DFT results

crystal  case  method  remark  log10 of the rate constant of crossing the barrier in s⁻¹ (300 °C)  log10 of the rate constant of crossing the barrier in s⁻¹ (400 °C)  log10 of the rate constant of crossing the barrier in s⁻¹ (500 °C)
otherwise hydrogen-covered germanium (001)-(2×1) surface  reaction H* + Cl* → HCl(g) (recombinative desorption) at the two atoms of one dimer (Ge-H and Sn-Cl), 2.56 nm² cell  transition-state theory on RPBE//r²SCAN+rVV10  r2SCAN+rVV10 missed its lab check on barriers; the products lie above the transition state  0.6  2.4  3.8